rev-vdW-DF2//r2SCAN+rVV10 gives the reaction [C8H17S]* + MoCl5 → Cl* + [C8H17S]MoCl4 at a full inhibitor layer of 1-octanethiol (bound by OctSH + OH* → C8H17S* + H2O; 4.5 per nm²) on amorphous Al₂O₃ with 7.2 OH/nm² (cell footprint 1.11 nm²) (remark: not checked against measurements; one patch of a glass that a learned potential made; the separated products may be too high; the slab has a lower form) a reaction energy (from the separated reactants to the separated products) of -0.18 eV. HSE06 ΔSCF on r2SCAN+rVV10 geometries predicts that a C atom (in C3H5O2; bonded to 3 H and C) of reacted EtCOOH (split into C3H5O2 (on Zr) and H (on O)) on hydroxylated m-ZrO₂(1̄11) slab with 4.5 bridge-bonded OH per nm² of surface (adsorbed at a surface density of 0.75 × 10¹⁴ per cm²) (remark: its lab check passed, but had no case like this; other products may be lower) has a core-level C 1s binding energy (from the vacuum level of the adsorbate-free surface, calibrated to one measured line) of 289.58 eV. scalar-relativistic ωB97M-V predicts that an isolated pair of neutral Au and Tl atoms (lowest electronic state found, head-on collision, by centre-of-mass energy) (remark: not checked against measurements; lacks spin-orbit coupling, which matters here) has a distance of closest approach (at 1 eV) of 2.069 Å, a distance of closest approach (at 3 eV) of 1.982 Å, a distance of closest approach (at 10 eV) of 1.811 Å, a distance of closest approach (at 30 eV) of 1.596 Å and a distance of closest approach (at 100 eV) of 1.319 Å. DD-r2SCAN predicts that the F–H complex (Fᵢ–Hᵢ) in m-hafnia (lowest-energy structure taken separately for each charge) (remark: not checked against measurements) has a lowest principal value of the elastic dipole (positive if it expands the crystal) (charge 0) of 0.3 eV, a middle principal value of the elastic dipole (positive if it expands the crystal) (charge 0) of 7.6 eV and a highest principal value of the elastic dipole (positive if it expands the crystal) (charge 0) of 10.6 eV. r2SCAN-D4//rev-vdW-DF2 gives the solid phase of Nb₄Cl₁₆F₄ (molecular crystal, space group P1̄, Z = 1 in the primitive cell) (remark: the same calculation in rev-vdW-DF2 missed its lab check on differences between like compounds; melting and decomposition are ignored) a log10 of the vapor pressure in Pa (25 °C) of 0.6, a log10 of the vapor pressure in Pa (75 °C) of 2.7, a log10 of the vapor pressure in Pa (125 °C) of 4.2 and a sublimation temperature at a vapor pressure of 1 Torr of 333 K. PBE0-D3(BJ) predicts that gaseous TeH(NEt2) has a Te-H distance (centre to ligand) of 1.678 Å, a Te-N distance (centre to ligand) of 2.016 Å, an intrinsic atomic orbital charge on the central Te of 0.31 e and a Bader charge on the central Te of 0.66 e. r2SCAN meta-GGA predicts that a Ga atom (bonded to 4 O; 2.75 Å from the defect) at interstitial H (charge +1; as a hydroxyl; nearest metals Ga at 2.5 Å, In at 2.5 Å, In at 2.6 Å, Ga at 2.7 Å and In at 2.8 Å) in amorphous InGaZnO_x (In/Ga/Zn molar ratio 4/2/3) (remark: such values missed their lab check; a learned potential made the glass) has a quadrupole coupling C_Q of ⁷¹Ga of 11.8 MHz and a field-gradient asymmetry η of 0.82. r2SCAN+rVV10//rev-vdW-DF2 gives the reaction Mo(HBr)(NH2)* → Mo(NH2)* + HBr* on Mo/N-terminated β-Mo2N(001) (remark: this method puts whole depositions too far uphill) a reaction energy (each species adsorbed separately) of 0.04 eV.